First-principles data

Task: estimate the r2SCAN+rVV10 result for the reaction In-O + H2O → In-OH + H-O of one molecule with one In-O bond in amorphous InGaZnO4 (at one 2.19 Å bond picked as typical, with the attacked In bonded to 6 O, and the leaving O to 4 In at angles of 108°, 112° and 139° to the bond, with the molecule beside it, before it reacts) (remark: a learned potential made the glass; other bonds change too).
Answer: Bader effective charge of the In being attacked 1.97 e, Bader charge q(O) of the leaving atom -1.26 e, Bader charge of the oxygen from the molecule -1.35 e and transferred-H Bader charge 0.65 e

Task: estimate the transition-state theory on HSE06-D3(BJ)//r2SCAN+rVV10 result for H2 adsorbed on surface-methylated a-SiO₂ mimicking SiOCH (per nm²: 2.8 Si-CH₃, 1.4 OH) with O-WF₅* grafted by reaction of WF₆ at O-H* (byproduct HF) (supercell area of 1.45 nm²) (remark: not checked against measurements; one patch of a glass that a learned potential made; the slab may have a lower form).
Answer: Arrhenius parameter Ea of molecular desorption at 250 °C 0.02 eV, log10 of the rate coefficient for molecular desorption in s⁻¹ at 150 °C 12.1, log10 of the rate coefficient for molecular desorption in s⁻¹ at 250 °C 12.2, log10 of the rate coefficient for molecular desorption in s⁻¹ at 350 °C 12.2 and log10 of the rate coefficient for molecular desorption in s⁻¹ at 450 °C 12.2